Computed values

heavily germanium-doped AlN (P63mc, 2.78% of the aluminum replaced, 1.3×10²¹ dopant atoms/cm³), neutral dopants in a periodic supercell, undoped r2SCAN lattice parameters, without SOC
functional: r2SCAN
remark: not checked against measurements
calculated mean energy of the minority-spin Ge s level in the gap (above the valence band edge): 4.68 eV
calculated bottom of the minority-spin Ge s level in the gap (above the valence band edge): 4.36 eV
calculated top of the minority-spin Ge s level in the gap (above the valence band edge): 4.81 eV
filling of the minority-spin Ge s level in the gap: 0.0 %
share on Ge of the minority-spin Ge s level in the gap: 33 %